Calculated properties

HSE12 predicts that PbHgS2 in P3m1 has a calculated Eg of 1.61 eV.

DFT (PBEsol) gives RbTe in Pbam a calculated Eg of 0.85 eV.

DFT (PBEsol) predicts that orthorhombic nickel monogermanide in Pnma has a calculated Eg of 0.00 eV.

DFT (PBEsol) predicts that RuCu5 in Cmmm (at 5 GPa) has a calculated Eg of 0.00 eV.

HSE06 hybrid DFT predicts that Zr₂IrCo in R-3m (on the lattice of Ti2IrCo) has a calculated Eg of 0.00 eV.

HSE06 hybrid DFT gives V₂B in I4/mcm a calculated Eg of 0.00 eV.

HSE06 hybrid DFT gives Ba₂Nb₅O₉ in P4/mmm (+1.5% biaxial strain in the (100) plane) a calculated Eg of 0.00 eV.

PBE0 gives BaCu2S2 in I4/mmm a calculated Eg of 1.54 eV. In experiments on BaCu2S2 (phase not stated), the band gap is 2.3 eV.

r²SCANh predicts that cadmium(II) sulfide in R3m (at 6 GPa) has a calculated Eg of 2.39 eV. As measured, CdS (hexagonal (greenockite)) at ambient pressure has a band gap of 2.42 eV (direct).

HSE06+D3(BJ) gives C20H16Br4FeS8Se8 in P-1 a calculated Eg of 0.00 eV.

r2SCAN meta-GGA predicts that Mo₂IrAg₂Pt₃ in Pmm2 (on the lattice of Mo2IrCo2Pt3) has a calculated Eg of 0.00 eV.

DFT-LDA predicts that Magnéli phase V₉O₁₇ (-0.75% biaxial strain in the (001) plane) (remark: doubtful: the cells may differ in a second way, such as a distortion that only some of them made, so their differences needn't come from the stated change) has a calculated Eg of 0.00 eV.

HSE06+D3 predicts that In₂Ga₄Te₅Se in Cm (+3% biaxial strain in the (010) plane) has a calculated Eg of 1.61 eV.

TASK gives PtTaF₆ in C2/m (-1.2% biaxial strain in the (100) plane) a calculated Eg of 0.00 eV.

DFT (PBEsol) gives V₅Nb₃ in P4/mmm a calculated Eg of 0.00 eV.

DFT (PBEsol) gives Sr2YO3 in P-3m1 (P-3m1 order with 33% unlike pairs) a calculated Eg of 0.00 eV.